HSE06 predicts that interstitial H near the interface of amorphous Al2O3 on bixbyite In2O3(001) (2.6 Å into the bixbyite In2O3 from interface 2, bonded to 1 O at charge +1, bonded to 1 Al + 1 In at charge -1) (remark: one site in one model; shallow levels aren't counted) has a charge state q of lowest formation energy for E$_{F}$ from VBM to CBM of bixbyite In$_{2}$O$_{3}$ of 1 e.